orthorhombic BaCaFeCu3As4 (Cmmm, #65) / r²SCAN / largest atomic moment 2.95 μB / magnetisation 0.00 T / size of the spin polarisation at Fermi level 0.00 % / lead of parallel spins over the best other order -36 meV per magnetic atom
tetragonal NaGd2Os5Si5 (P4/nmm, #129) / r²SCAN (remark: the magnetic order is undecided) / largest atomic moment 7.11 μB / magnetisation 0.19 T / size of the spin polarisation at Fermi level 11 % / lead of parallel spins over the best other order -1 meV per magnetic atom
orthorhombic CsNiO2F (Cmcm, #63) / r²SCAN+U (remark: the magnetic order is undecided) / largest atomic moment 1.10 μB / magnetisation 0.27 T / size of the spin polarisation at Fermi level 100 % / lead of parallel spins over the best other order 2 meV per magnetic atom
V2(OH)2C (C2/m) / r²SCAN+D4 / largest atomic moment 1.19 μB / magnetisation 0.00 T / lead of parallel spins over the best other order -116 meV per magnetic atom
tetragonal Pd15Se2 (P-4m2, #115) / r²SCAN+rVV10 (remark: the magnetic order is undecided) / largest atomic moment 0.45 μB / magnetisation 0.15 T / size of the spin polarisation at Fermi level 43 % / lead of parallel spins over the best other order 0.0 meV per magnetic atom
monoclinic Ac4Sc3O10 (P2_1/c, #14) / r²SCAN (remark: the magnetic order is undecided) / largest atomic moment 0.06 μB / magnetisation 0.05 T / size of the spin polarisation at Fermi level 98 %
monoclinic CuTiSe2 (P2_1/m, #11) / r²SCAN / largest atomic moment 0.84 μB / magnetisation 0.15 T / size of the spin polarisation at Fermi level 100 % / lead of parallel spins over the best other order 5 meV per magnetic atom
rhombohedral CaHf6C5Bi2 (R-3m, #166) / r²SCAN (remark: the magnetic order is undecided) / largest atomic moment 0.37 μB / magnetisation 0.05 T / size of the spin polarisation at Fermi level 6 % / lead of parallel spins over the best other order -1 meV per magnetic atom